{"compound": "O vacancy with added 2 H near the interface of SiO2 on Si(001) (model 2)", "system": "0.8 Å into the Si from interface 1", "method": "HSE06 hybrid DFT", "remark": "one site in one model; a metastable level; this method missed its lab check", "Fermi energy relative to the Si VBM at which charge states +2 and +1 are equally stable [eV]": 0.29, "Fermi energy relative to the Si VBM at which charge states -1 and -2 are equally stable [eV]": 1.11}
{"compound": "C_O with added F near the a-HfO2/a-InGaZnO4 interface", "system": "6.1 Å into the amorphous InGaZnO4 from interface 1", "method": "r2SCAN meta-GGA", "remark": "one site in one model; shallow levels aren't counted; includes a wider rearrangement of the stack", "thermodynamically stable charge state for all Fermi levels in the gap of amorphous InGaZnO4 [e]": 5}
{"compound": "gaseous GaH2Cl", "system": "name: chlorodihydridogallium", "method": "binary-encounter-Bethe (BEB) theory on G0W0 levels//ωB97X-D3(BJ)", "remark": "not checked against measurements", "total ionisation cross section σ_ion for 100 eV electrons [Å²]": 7.03, "total ionisation cross section σ_ion for 200 eV electrons [Å²]": 5.65, "total ionisation cross section σ_ion for 500 eV electrons [Å²]": 3.49, "total ionisation cross section σ_ion for 1000 eV electrons [Å²]": 2.20}
{"compound": "Al at the coincidence interface of Rh(111) with two sheets of graphene", "system": "one solute atom per 0.81 nm², matched at 13:16 surface cells, rotated by 13.9°, graphene strained by -1.6% and -1.6%", "method": "rev-vdW-DF2", "remark": "the same calculation in r2SCAN missed its lab check; an idealized interface, with no sites tried inside the graphene", "Rice-Wang strengthening energy per solute atom (negative if embrittling) with the solute on the graphene fracture surface [eV]": 4.39}
{"compound": "shorted capacitor with tetragonal (P42/nmc) HfO2(100) meeting the terminal N plane of TiN(111) at both interfaces", "system": "8 cation planes thick, clamped to the polar phase's lattice, pseudocubic indices, fourfold axis in the plane along the polar phase's long axis, rock-salt TiN strained to fit the film, abrupt single-domain model, planes counted from an interface, mean of both sides", "method": "r²SCAN+rVV10", "remark": "not checked against measurements; an electrode reconstructed", "average atoms-in-molecules (AIM) charge per cation in cation layer 1 [e]": 2.56, "average atoms-in-molecules (AIM) charge per cation in cation layer 2 [e]": 2.63, "average atoms-in-molecules (AIM) charge per cation in cation layer 3 [e]": 2.67, "average atoms-in-molecules (AIM) charge per cation in cation layer 4 [e]": 2.66}
{"compound": "otherwise clean Si(001)(2×1)", "system": "reaction Br* + H* → HBr(g) (recombinative desorption) at facing atoms of two dimer rows (Si-Br and Ge-H), 2.36 nm² cell", "method": "RPBE//r²SCAN+rVV10", "remark": "r2SCAN+rVV10 missed its lab check on barriers; a state with two lone dangling bonds may have a lower, spin-polarized form; no saddle was found", "Ea [eV]": 1.47}
{"compound": "zinc blende indium phosphide", "system": "palladium interstitial migration, path: the lowest for long-range travel, charge 0", "method": "r2SCAN meta-GGA", "remark": "this method missed its lab check", "lowest principal value of the elastic dipole difference, saddle point minus orientation-averaged ground state (positive = expansive) [eV]": -1.7, "ΔP2 (ΔP1 ≤ ΔP2 ≤ ΔP3), principal values of the saddle-point elastic dipole minus the orientation-averaged ground-state dipole, positive = expansive [eV]": 0.1, "largest principal value of the saddle-point elastic dipole tensor relative to the orientationally averaged ground-state dipole tensor (positive for lattice expansion) [eV]": 2.3}
{"compound": "(101)-oriented alpha-cristobalite SiO2 with 4.9 Q3 Si-OH surface sites per nm²", "system": "band of the Si-O stretch of OH bonded to Hf and Si (one mode per cell) at the reacting site after the step O-HfBr3* + H2S → O-HfBr2(SH)* + HBr (earlier: HfBr4 binds at O-H and loses Br as HBr), 1.6 nm² cell", "method": "HSE06-D3(BJ)", "remark": "such values missed their lab check in r2SCAN+rVV10; the product may have lower forms", "harmonic vibrational frequency [cm-1]": 828}